crystal & symmetry & case & measured & functional & result \\
\hline
yttrium sesquioxide & R$\bar{3}$ & - & Y2O3 (cubic, Ia-3): band gap 5.6 eV & HSE06 & calculated band gap 5.72 eV \\
Nb$_{2}$VC$_{2}$ & C2/m & - & - & r²SCAN & shear modulus 139 GPa; Young's modulus 347 GPa \\
La$_{3}$Nb$_{8}$O$_{24}$ & C2/m & - & - & r2SCAN, with faces that a learned potential relaxed and DFT didn't & formation energy of a 5 nm particle, from slabs that a learned potential relaxed and DFT didn't -3.014 eV per atom \\
AgCuZnSiTe$_{4}$ & I$\bar{4}$ & - & - & HSE06+D3 & volume 27.0 Å³/atom \\
CaMg8Hg3Se12 & P1 & (10-1) surface & - & r²SCAN & surface energy 0.40 J/m2 \\
SrCu & P63/mmc & - & - & r²SCAN & volume 31.2 Å³/atom \\
Ni2Te & Cmcm & - & - & r2SCAN+rVV10 & exfoliation energy 29.37 meV/Å² \\
Ti$_{5}$Si$_{3}$C & P6$_{3}$/mcm & - & - & r²SCAN & energy of formation -0.87 eV/atom \\